[r2SCAN] elemental tantalum (Ta) (P42/mnm, tetragonal), Be_i diffusion: Bader charge of Be (at the transition state) = 0.18 e, magnetic moment of Be (at the transition state) = 0 μB, relaxation volume (at the transition state) = 11.2 Å³, shortest Be-Ta distance (at the transition state) = 2.22 Å